1. GdCoB2 in Cc, #9: PET-OMat-S (machine-learned potential) bulk modulus 132 GPa
2. AgAlSTe in Cc, #9: PBEsol bulk modulus 60 GPa
3. MgSc2Au4In in R-3m, #166: PBEsol bulk modulus 114 GPa
4. ordered SrNi2Mg2.5Zn0.5 in Cmmm, #65: PET-OMat-S (machine-learned potential) bulk modulus 51 GPa
5. TaMoSi in Ima2, #46: PBEsol bulk modulus 240 GPa
6. HgAlGaSe2 in C2/m, #12: PET-MAD-S 1.6 (machine-learned potential) bulk modulus 18 GPa
7. ZrCo2Al in Pm-3m, #221: r2SCAN bulk modulus 151 GPa
8. RbLiCuAs in P21/m, #11: PBEsol bulk modulus 25 GPa
9. Sc5Bi4Se in I4/mmm: PBEsol bulk modulus 68 GPa
10. CaMgGa2Al in I-4m2: PBEsol bulk modulus 57 GPa
11. SrBe2P2 in I4/mmm, #139: PET-MAD-S 1.6+D3(BJ) (machine-learned potential) bulk modulus 74 GPa
12. ZnCd5Se3Te3 in Pm: Stillinger-Weber (force field) bulk modulus 50 GPa